Relaxed structures from a DFT study of OH adsorbed on Rh(111) precovered with 3.0 PF3 per nm²

They can include metastable forms and reference structures, such as a clean host or a free molecule. Learned potentials proposed many of the starting structures, and made any amorphous part.

A slab (F9HOP3Rh64), relaxed in rev-vdW-DF2 with the first 32 atoms held:
78
Lattice="10.7803 0 0 -5.3901 9.336 0 0 0 22.5" pbc="T T F"
Rh 0 1.556 6
Rh 2.695 1.556 6
Rh 5.39 1.556 6
Rh 8.085 1.556 6
Rh -1.347 3.89 6
Rh 1.347 3.89 6
Rh 4.043 3.89 6
Rh 6.738 3.89 6
Rh -2.695 6.224 6
Rh 0 6.224 6
Rh 2.695 6.224 6
Rh 5.39 6.224 6
Rh -4.043 8.558 6
Rh -1.348 8.558 6
Rh 1.348 8.558 6
Rh 4.043 8.558 6
Rh 1.347 0.778 8.2
Rh 4.043 0.778 8.2
Rh 6.738 0.778 8.2
Rh 9.433 0.778 8.2
Rh 0 3.112 8.2
Rh 2.695 3.112 8.2
Rh 5.39 3.112 8.2
Rh 8.085 3.112 8.2
Rh -1.347 5.446 8.2
Rh 1.347 5.446 8.2
Rh 4.043 5.446 8.2
Rh 6.738 5.446 8.2
Rh -2.695 7.78 8.2
Rh 0 7.78 8.2
Rh 2.695 7.78 8.2
Rh 5.39 7.78 8.2
Rh 2.688 0.002 10.378
Rh 5.385 0.004 10.381
Rh 10.776 0.001 10.377
Rh 1.349 2.338 10.361
Rh 4.037 2.336 10.38
Rh 6.731 2.333 10.359
Rh 9.429 2.329 10.365
Rh -2.688 4.663 10.399
Rh 0.002 4.674 10.357
Rh 2.677 4.66 10.413
Rh 5.38 4.667 10.382
Rh -1.353 7.009 10.351
Rh 1.351 7.01 10.371
Rh 4.038 6.995 10.353
Rh 6.731 7.004 10.376
Rh 2.686 9.33 10.378
Rh -0.018 1.528 12.505
Rh 2.691 1.55 12.522
Rh 5.386 1.567 12.53
Rh 8.07 1.566 12.525
Rh 6.755 3.89 12.529
Rh -2.702 6.225 12.527
Rh 2.695 6.237 12.523
Rh 5.38 6.225 12.525
Rh -0.026 6.271 12.502
Rh -1.358 8.565 12.524
Rh 4.034 8.554 12.524
Rh -1.352 3.912 12.596
Rh 1.305 3.912 12.591
Rh 4.033 3.892 12.7
Rh -4.05 8.551 12.706
Rh 1.346 8.567 12.71
O -0.036 3.711 14.212
P 4.006 3.88 14.837
H -0.037 4.518 14.768
P 1.322 8.522 14.844
P -4.067 8.571 14.841
F 5.947 0.307 15.648
F 0.685 0.455 15.608
F 3.43 2.626 15.603
F 5.353 4.022 15.644
F 3.183 4.988 15.609
F 0.701 7.272 15.594
F 5.973 7.416 15.624
F -2.701 8.516 15.63
F 2.682 8.582 15.642

A slab (F9HOP3Rh64), relaxed in rev-vdW-DF2 with the first 32 atoms held:
78
Lattice="10.7803 0 0 -5.3901 9.336 0 0 0 22.5" pbc="T T F"
Rh 0 1.556 6
Rh 2.695 1.556 6
Rh 5.39 1.556 6
Rh 8.085 1.556 6
Rh -1.347 3.89 6
Rh 1.347 3.89 6
Rh 4.043 3.89 6
Rh 6.738 3.89 6
Rh -2.695 6.224 6
Rh 0 6.224 6
Rh 2.695 6.224 6
Rh 5.39 6.224 6
Rh -4.043 8.558 6
Rh -1.348 8.558 6
Rh 1.348 8.558 6
Rh 4.043 8.558 6
Rh 1.347 0.778 8.2
Rh 4.043 0.778 8.2
Rh 6.738 0.778 8.2
Rh 9.433 0.778 8.2
Rh 0 3.112 8.2
Rh 2.695 3.112 8.2
Rh 5.39 3.112 8.2
Rh 8.085 3.112 8.2
Rh -1.347 5.446 8.2
Rh 1.347 5.446 8.2
Rh 4.043 5.446 8.2
Rh 6.738 5.446 8.2
Rh -2.695 7.78 8.2
Rh 0 7.78 8.2
Rh 2.695 7.78 8.2
Rh 5.39 7.78 8.2
Rh 0.001 0.01 10.377
Rh 2.692 0.002 10.353
Rh 5.382 0.007 10.376
Rh 8.082 0.008 10.355
Rh 1.34 2.329 10.378
Rh 6.731 2.338 10.379
Rh 9.427 2.336 10.379
Rh 4.039 2.35 10.416
Rh -0.008 4.666 10.355
Rh 2.691 4.66 10.353
Rh 5.391 4.668 10.35
Rh 8.08 4.672 10.379
Rh -1.359 7.006 10.376
Rh 1.357 6.996 10.399
Rh 4.047 7.01 10.354
Rh 6.719 6.996 10.416
Rh 2.688 1.554 12.526
Rh 8.078 1.556 12.526
Rh -1.353 3.9 12.526
Rh 1.31 3.895 12.521
Rh 4.022 3.879 12.548
Rh 6.756 3.878 12.519
Rh 0.003 6.229 12.526
Rh -4.046 8.569 12.524
Rh -1.358 8.563 12.524
Rh 1.345 8.553 12.529
Rh 4.019 8.587 12.518
Rh 2.649 6.25 12.561
Rh 5.392 6.249 12.557
Rh -0.002 1.558 12.71
Rh 5.388 1.55 12.712
Rh -2.691 6.23 12.706
O 4.003 5.461 14
P 5.416 1.521 14.845
P -0.021 1.569 14.844
P -2.717 6.228 14.839
H 3.994 5.416 14.975
F 10.215 0.311 15.628
F 4.671 0.37 15.628
F 6.791 1.442 15.619
F 1.338 1.732 15.634
F -0.844 2.67 15.622
F 7.189 5.15 15.603
F -3.245 7.497 15.619
F 4.806 2.74 15.653
F -1.382 6.025 15.654

A slab (F9HOP3Rh64), relaxed in rev-vdW-DF2 with the first 32 atoms held:
78
Lattice="10.7803 0 0 -5.3901 9.336 0 0 0 22.5" pbc="T T F"
Rh 0 1.556 6
Rh 2.695 1.556 6
Rh 5.39 1.556 6
Rh 8.085 1.556 6
Rh -1.347 3.89 6
Rh 1.347 3.89 6
Rh 4.043 3.89 6
Rh 6.738 3.89 6
Rh -2.695 6.224 6
Rh 0 6.224 6
Rh 2.695 6.224 6
Rh 5.39 6.224 6
Rh -4.043 8.558 6
Rh -1.348 8.558 6
Rh 1.348 8.558 6
Rh 4.043 8.558 6
Rh 1.347 0.778 8.2
Rh 4.043 0.778 8.2
Rh 6.738 0.778 8.2
Rh 9.433 0.778 8.2
Rh 0 3.112 8.2
Rh 2.695 3.112 8.2
Rh 5.39 3.112 8.2
Rh 8.085 3.112 8.2
Rh -1.347 5.446 8.2
Rh 1.347 5.446 8.2
Rh 4.043 5.446 8.2
Rh 6.738 5.446 8.2
Rh -2.695 7.78 8.2
Rh 0 7.78 8.2
Rh 2.695 7.78 8.2
Rh 5.39 7.78 8.2
Rh 0.001 0.01 10.377
Rh 2.692 0.002 10.352
Rh 5.383 0.007 10.376
Rh 8.083 0.008 10.355
Rh 1.34 2.329 10.377
Rh 6.731 2.338 10.379
Rh 9.427 2.336 10.379
Rh 4.039 2.35 10.416
Rh -0.008 4.666 10.355
Rh 2.691 4.66 10.353
Rh 5.391 4.668 10.35
Rh 8.08 4.672 10.379
Rh -1.359 7.006 10.376
Rh 1.357 6.995 10.399
Rh 4.047 7.009 10.354
Rh 6.718 6.996 10.415
Rh 2.689 1.554 12.525
Rh 8.078 1.556 12.526
Rh -1.353 3.9 12.527
Rh 1.31 3.895 12.521
Rh 4.022 3.879 12.548
Rh 6.756 3.878 12.519
Rh 0.003 6.228 12.526
Rh -4.046 8.569 12.524
Rh -1.358 8.562 12.523
Rh 1.346 8.553 12.529
Rh 4.02 8.587 12.518
Rh 2.65 6.249 12.561
Rh 5.392 6.249 12.557
Rh 5.388 1.55 12.711
Rh -0.002 1.558 12.71
Rh -2.691 6.23 12.706
O 4.003 5.46 14.001
P 5.413 1.517 14.845
P -0.016 1.566 14.844
P -2.716 6.234 14.839
H 3.992 5.418 14.976
F 10.216 0.31 15.628
F 4.678 0.357 15.625
F 6.787 1.449 15.621
F 1.345 1.724 15.632
F -0.833 2.67 15.625
F 7.183 5.163 15.606
F -3.234 7.508 15.617
F 4.79 2.728 15.654
F -1.382 6.023 15.654

A slab (F9HOP3Rh64), relaxed in rev-vdW-DF2 with the first 32 atoms held:
78
Lattice="10.7803 0 0 -5.3901 9.336 0 0 0 22.5" pbc="T T F"
Rh 0 1.556 6
Rh 2.695 1.556 6
Rh 5.39 1.556 6
Rh 8.085 1.556 6
Rh -1.347 3.89 6
Rh 1.347 3.89 6
Rh 4.043 3.89 6
Rh 6.738 3.89 6
Rh -2.695 6.224 6
Rh 0 6.224 6
Rh 2.695 6.224 6
Rh 5.39 6.224 6
Rh -4.043 8.558 6
Rh -1.348 8.558 6
Rh 1.348 8.558 6
Rh 4.043 8.558 6
Rh 1.347 0.778 8.2
Rh 4.043 0.778 8.2
Rh 6.738 0.778 8.2
Rh 9.433 0.778 8.2
Rh 0 3.112 8.2
Rh 2.695 3.112 8.2
Rh 5.39 3.112 8.2
Rh 8.085 3.112 8.2
Rh -1.347 5.446 8.2
Rh 1.347 5.446 8.2
Rh 4.043 5.446 8.2
Rh 6.738 5.446 8.2
Rh -2.695 7.78 8.2
Rh 0 7.78 8.2
Rh 2.695 7.78 8.2
Rh 5.39 7.78 8.2
Rh 2.691 0.009 10.372
Rh 5.381 0 10.357
Rh 8.084 0.017 10.374
Rh 10.779 -0.001 10.358
Rh 1.346 2.333 10.377
Rh 6.739 2.338 10.38
Rh 9.425 2.335 10.379
Rh 4.037 2.352 10.412
Rh -2.7 4.678 10.376
Rh -0.007 4.66 10.358
Rh 2.693 4.667 10.351
Rh 5.392 4.66 10.352
Rh -1.363 7.005 10.373
Rh 1.362 6.998 10.396
Rh 4.041 7.009 10.354
Rh 6.725 6.996 10.414
Rh 5.387 1.549 12.525
Rh -0.003 1.555 12.523
Rh -1.343 3.892 12.521
Rh 1.301 3.895 12.521
Rh 6.745 3.885 12.52
Rh 0.002 6.227 12.525
Rh 5.388 6.248 12.547
Rh -4.064 8.566 12.525
Rh -1.339 8.561 12.521
Rh 1.328 8.557 12.521
Rh 4.04 8.583 12.521
Rh 4.044 3.874 12.551
Rh 2.645 6.249 12.563
Rh 2.688 1.553 12.709
Rh 8.076 1.555 12.712
Rh -2.693 6.228 12.714
O 4.01 5.466 13.995
P 2.674 1.589 14.842
P 8.058 1.554 14.846
P -2.628 6.215 14.846
H 4.013 5.474 14.971
F 7.667 0.236 15.624
F 3.984 1.212 15.64
F 9.382 1.877 15.642
F 7.101 2.542 15.625
F 2.37 2.95 15.596
F -1.845 5.075 15.611
F -2.011 7.441 15.628
F 1.667 0.683 15.651
F 6.803 6.112 15.668

A slab (F9HOP3Rh64), relaxed in rev-vdW-DF2 with the first 32 atoms held:
78
Lattice="10.7803 0 0 -5.3901 9.336 0 0 0 22.5" pbc="T T F"
Rh 0 1.556 6
Rh 2.695 1.556 6
Rh 5.39 1.556 6
Rh 8.085 1.556 6
Rh -1.347 3.89 6
Rh 1.347 3.89 6
Rh 4.043 3.89 6
Rh 6.738 3.89 6
Rh -2.695 6.224 6
Rh 0 6.224 6
Rh 2.695 6.224 6
Rh 5.39 6.224 6
Rh -4.043 8.558 6
Rh -1.348 8.558 6
Rh 1.348 8.558 6
Rh 4.043 8.558 6
Rh 1.347 0.778 8.2
Rh 4.043 0.778 8.2
Rh 6.738 0.778 8.2
Rh 9.433 0.778 8.2
Rh 0 3.112 8.2
Rh 2.695 3.112 8.2
Rh 5.39 3.112 8.2
Rh 8.085 3.112 8.2
Rh -1.347 5.446 8.2
Rh 1.347 5.446 8.2
Rh 4.043 5.446 8.2
Rh 6.738 5.446 8.2
Rh -2.695 7.78 8.2
Rh 0 7.78 8.2
Rh 2.695 7.78 8.2
Rh 5.39 7.78 8.2
Rh 0.009 0.005 10.367
Rh 2.687 0.005 10.373
Rh 8.08 0.003 10.368
Rh -1.347 2.335 10.356
Rh 1.352 2.348 10.372
Rh 4.039 2.338 10.367
Rh 6.737 2.347 10.375
Rh -0.001 4.667 10.373
Rh 2.691 4.683 10.409
Rh 5.391 4.674 10.383
Rh 8.074 4.668 10.377
Rh -4.047 7.012 10.375
Rh -1.354 6.995 10.356
Rh 1.345 7 10.353
Rh 4.038 6.991 10.366
Rh 0.014 9.333 10.395
Rh 5.384 1.544 12.525
Rh -0.018 1.565 12.519
Rh 2.708 1.563 12.525
Rh 8.09 1.555 12.525
Rh -1.359 3.884 12.521
Rh 4.035 3.898 12.53
Rh -2.697 6.224 12.518
Rh -0.06 6.224 12.509
Rh 5.381 6.234 12.528
Rh -1.35 8.563 12.523
Rh 4.066 8.587 12.487
Rh 2.683 6.243 12.587
Rh 1.325 8.552 12.597
Rh 1.337 3.888 12.703
Rh 6.727 3.885 12.709
Rh -4.039 8.566 12.707
O 2.034 7.421 14.211
H 2.762 7.864 14.697
P 6.716 3.844 14.845
P 1.208 3.886 14.84
P -4.022 8.547 14.84
F 2.141 0.334 15.633
F 6.403 2.491 15.598
F 0.431 2.727 15.581
F 8.025 4.225 15.638
F 5.708 4.76 15.641
F 0.524 5.095 15.582
F -3.42 7.308 15.61
F 5.39 8.632 15.634
F 2.535 3.832 15.689
